With r2SCAN with spin–orbit coupling, we obtain for holes in perovskite SrHfS3 (space group Pnma) a Seebeck coefficient at room temperature and a carrier concentration of 1e+18 cm⁻³ of 460 uV/K, a Seebeck coefficient at room temperature and a carrier concentration of 1e+19 cm⁻³ of 270 uV/K, a Seebeck coefficient at room temperature and a carrier concentration of 1e+20 cm⁻³ of 115 uV/K and a Seebeck coefficient at room temperature and a carrier concentration of 1e+21 cm⁻³ of 53 uV/K.